Calculations on the (010) surface of lead disulfide (Pnnm) (10.5 Å film) with r2SCAN yield a theoretical E_g of 0.91 eV.
With PBEsol, we obtain for the (101) surface of Y3Ag2In (P4/mmm) (3.4 Å film) a work function φ of 3.68 eV.
Calculations on the (110) surface of Ba3O2 (I41md) (10.9 Å film) with PBEsol yield a theoretical E_g of 0.00 eV.
With PBEsol, we obtain for substitutional niobium on the molybdenum site (12-fold site) in Mo3B2 (P4/mbm) (1 in 18) an average DOS within approximately ±0.4 eV of the Fermi level of 0.519 states/eV per atom.
Calculations on BaBi3 (Pm-3m) with r2SCAN yield a unit-cell edge length a of 5.149 Å, a crystallographic density D_x of 9.299 g/cm3, an average distance from each atom to its closest neighbor of 3.641 Å and a minimum interatomic distance of 3.641 Å.
With PBEsol, we obtain for a neutral Au vacancy (2-fold site) in ScAuOSe (P21) (32-atom cell) (remark: doubtful) a M_tot per cell of 0.326 μB and a maximum site-projected spin moment of 0.071 μB.
With PBEsol, we obtain for substitutional aluminum on the zinc site in AgZnGa (I4mm) (1 in 9) an average DOS within approximately ±0.4 eV of the Fermi level of 0.235 states/eV per atom.
With PBEsol, we obtain for MoCr (Cmmm) a volume of 13.4 Å^3/atom.
Calculations on WRhCo2 (Amm2) with HSE06 yield an average DOS within approximately ±0.4 eV of the Fermi level of 0.365 states/eV per atom, a spin polarization near E_F of 8.37 % and a maximum site-projected spin moment of 1.629 μB.
With HSE06, we obtain for La3In3Sc2O12 (R3) a crystallographic density D_x of 5.936 g/cm3, an average distance from each atom to its closest neighbor of 2.158 Å, a unit-cell edge length a of 9.471 Å, a c-axis length of 11.27 Å, a mean interatomic distance between indium and its 6 nearest neighbouring atoms of 2.242 Å and a mean interatomic distance between lanthanum and its 6 nearest neighbouring atoms of 2.402 Å.
Calculations on substitutional gallium on the silicon site (6-fold site) in benitoite-type BaSi4O9 (1 in 8) with HSE06 (remark: doubtful: it includes the strain energy of another functional's geometry) yield a substitution energy E_sub of 5.77 eV.
With r2SCAN, we obtain for a neutral chlorine interstitial in CsCu2Cl2I (P21/m) (24-atom cell, from the pure elements) a defect formation energy of 0.02 eV.
With r2SCAN, we obtain for ordered Mg3Pd4Sb0.5As0.5 (P2/m) a volume of 16.0 Å^3/atom.
Calculations on CdZn7S8 (Pm) with DD-PBE0 yield a theoretical widest gap in the density of states around E_F of 3.301 eV and a theoretical energy gap between occupied and unoccupied states of 3.301 eV.
Calculations on the (110) surface of Y2ZnIn (Fm-3m) (5.1 Å film) with HSE06 (remark: doubtful: it includes the strain energy of another functional's geometry) yield a γ_surf of 1.10 J m⁻².
With vdW-DF3-opt2, we obtain for Y3RhAl3Sn2 (P-62m) (remark: doubtful: it includes the strain energy of another functional's geometry) an enthalpy of formation of -0.80 eV per atom.